formula	space group	case	functional	Li–Se nearest-neighbour bond length for charge +1 [Å]
wurtzite CdSe	No. 186	interstitial Li	HSE06	2.66